## an O vacancy holding two H in amorphous InGaZnO4 of low density (5.24 g/cm³), mean over sites
HSE06 (relaxed in HSE06) results
remark: a learned potential made the glass; not checked against measurements
lowest single-jump barrier, M–H → M′–H, charge 0: 0.77 eV
lowest one-step barrier height ΔE‡ from a pair of M–H species to M–H plus hydroxyl (q = 0): 1.68 eV
lowest energy barrier for two metal-bonded hydrogen atoms to combine into H2 in a single hop (charge state 0): 1.40 eV

## amorphous oxide of In and Ga in the atomic ratio 3:1, O atom (bonded to 4 In; 3.94 Å from the defect) at an O vacancy (charge 0; the missing O was bonded to 1 In and 2 Ga; nearest metals Ga at 1.5 Å, In at 1.9 Å, Ga at 2.4 Å, Ga at 2.7 Å and Ga at 3.5 Å)
DFT-r2SCAN results
remark: not checked against measurements; a learned potential made the glass; with the core hole its sign may differ
initial-state O 1s core-level binding energy shift relative to the O average in the defect-free film: -0.51 eV
initial-state contribution to the O 1s binding energy shift, referenced to the same atom with no defect present: -0.23 eV

## gaseous TeH(NHMe), name: hydrido(methylamido)tellurium
ωB97M-V//ωB97X-D3(BJ) results
weight of Te-centered 5p orbitals in the vertical-ionization hole orbital: 96 %
r.m.s. radius of the orbital that loses an electron on vertical ionisation: 1.6 Å

## gas-phase reaction MoO3 → MoO2 + O
a collision-limit estimate on ωB97M-V//PBE0-D3(BJ) results
remark: not checked against measurements
log10 of the upper limit to the high-pressure-limit rate constant (s⁻¹) at 200 °C: -43.4
log10 of the upper limit to the high-pressure-limit rate constant (s⁻¹) at 300 °C: -32.7
log10 of the upper limit to the high-pressure-limit rate constant (s⁻¹) at 400 °C: -25.2

## elementary step CHCHCO* + O* → CCHCO* + OH* on Co(0001)
r2SCAN+rVV10//rev-vdW-DF2 results
remark: the same calculation in rev-vdW-DF2 missed its lab check
activation energy relative to the separately adsorbed reactants: 1.21 eV

## methylated amorphous SiO2 (a model of SiOCH), with 2.8 Si-CH3 and 1.4 OH per nm², reaction Mo(C6H6)2 → Mo(C6H6)* + C6H6, 1.45 nm² cell
ωB97M-V//r2SCAN+rVV10 results
remark: not checked against measurements; a structure isn't fully relaxed; one patch of a glass that a learned potential made; the slab may have a lower form
reaction energy to the fully separated products, referenced to the separated reactants: 2.00 eV

## near-interface Si dangling-bond defect (two Ge neighbors, one O neighbor) in HfO2/SiO2/strained Si0.75Ge0.25(001) (lattice-matched in plane to Si), 0.4 Å into the Si0.75Ge0.25 from interface 4, the lower (001) face of Si0.75Ge0.25 against SiO2, total charge 0, reaction: Si-F + H2O → Si-OH + HF
DFT-r2SCAN results
remark: one path at one site in one model; only H's modes are counted; not checked against measurements
ZPE(TS) − ZPE(initial state), H isotope: -0.142 eV
zero-point vibrational energy (ZPVE) correction to the forward barrier height, deuterium case: -0.100 eV
ZPE correction to the reverse activation energy (H): -0.091 eV
ΔZPE‡_rev (D): -0.064 eV
zero-point energy contribution to ΔE of reaction, with hydrogen: -0.051 eV
difference in zero-point energy between products and reactants, with deuterium: -0.036 eV

## loss of one H atom from adsorbed CH2CC(O)CHCCC to the Ir(211) surface, leaving CHCC(O)CHCCC* and H*
RPBE//rev-vdW-DF2 results
forward activation barrier from the adsorbed reactant: 0.88 eV

## clean Mo(110), intact adsorbed thiophene, adsorbed at a surface density of 0.89 × 10¹⁴ per cm²
r2SCAN on r2SCAN+rVV10 geometries results
remark: at best metastable, as a reacted form is lower
surface work function in the presence of the adsorbate: 4.01 eV

## RuCl3 + SiH3Cl abstraction channel of the gas-phase RuCl4 + SiH3 reaction
PW6B95-D3(BJ)//ωB97X-D3(BJ) results
remark: the same calculation in ωB97M-V missed its lab check on transition metals' reaction enthalpies; a ground state's spin is unsure
reaction enthalpy ΔHr (298 K): -209.4 kJ mol⁻¹

## gas-phase dissociation InMe2(acac) → InMe(acac) + CH3, acac: acetylacetonato
B2GP-PLYP-D3(BJ)//ωB97X-D3(BJ) results
remark: not checked against measurements
bond dissociation energy D_0: 2.76 eV

## SiBr2 adsorbed on the Si-terminated Mo3Si(110) surface
detailed balance with unit sticking on optB88-vdW//rev-vdW-DF2 results
remark: the same calculation in rev-vdW-DF2 missed its lab check on binding energies; some starts fell apart, so it may be short-lived
log₁₀ of the desorption rate coefficient in s⁻¹ at 200 °C: -8.1
log₁₀ of the desorption rate coefficient in s⁻¹ at 300 °C: -3.7
log₁₀ of the desorption rate coefficient in s⁻¹ at 400 °C: -0.7

## cubic Co1 Si2 (Fm-3m), free-standing 3.07 nm thick (111) film, 30 atomic layers thick, terminated on each side by Si 0.77 Å above the next Co plane before relaxation, ordered top-side H adsorption at 8.2×10¹⁴ atoms/cm²
DFT-r2SCAN results
remark: not checked against measurements
adsorption energy per H atom relative to ½ H2 (negative = bound, no ZPE): -0.39 eV

## non-crystalline In–Ga–Zn oxide with [In]:[Ga]:[Zn] = 2:1:1, metal with a share of the trapped electrons at interstitial H (charge -1; with two electrons trapped on metals)
HSE06 on r2SCAN geometries results
remark: such values missed their lab check, which had only other elements; a learned potential made the glass; most sites may ionize in a larger cell; some sites aren't minima in HSE06; most sites include a lasting rearrangement of the glass; most sites are probably less stable than at charge +1
average magnitude of C_Q = e²qQ/h for ¹¹⁵In over the 7 sites with In–O coordination number 5: 257 MHz

## wurtzite ZnO (P63mc), Sb-on-Zn substitution, charge +3, atom: O with 1 Sb at 1.93 Å and 3 Zn at 2.08 to 2.16 Å, 1.9 Å from the defect
r2SCAN ΔSCF results
remark: such values missed their lab check
O 1s core-level binding energy shift from the defect-free crystal: 2.30 eV
initial-state term of ΔEB(O 1s) (defective minus perfect crystal): 2.42 eV
final-state term of the O 1s CLS (referenced to the defect-free bulk): -0.12 eV

## the aqueous oxidation of the Si-Si bond of SiH(SiH3)2-SiH3 (a cluster model of silicon) by Cl2, 3 further explicit waters, etchant at 1 mol/L, one-step oxidation
PBE0-D3(BJ)/SMD//B3LYP-D4 results
remark: this method missed its lab check
ΔG of the reactant complex vs. separated reactants (25 °C): 29.6 kJ mol⁻¹
Gibbs energy of the transition state relative to the separated reactants (Si-Cl forms, Si-O forms, Si-Si breaks, Cl-Cl breaks and H transfer, 25 °C): 77.7 kJ/mol
ΔG of the product complex vs. separated reactants (25 °C): -330.6 kJ mol⁻¹